Simulation summary

We ran HSE06 on r²SCAN geometries on an O atom (bonded to 2 Ga and 2 Zn; 2.67 Å from the defect) at interstitial H (charge -1; as a hydroxyl; nearest metals Ga at 2.4 Å, Ga at 2.6 Å, Zn at 2.9 Å, In at 2.9 Å and Zn at 3.0 Å) in amorphous InGaZnO4 (remark: such values missed their lab check; a learned potential made the glass; it may ionize in a larger cell; metals trap two of the electrons, and in HSE06 such forms are almost never as stable as charge +1; includes a lasting rearrangement of the glass) and found that its oxygen-17 quadrupolar coupling C_Q is -3.34 MHz.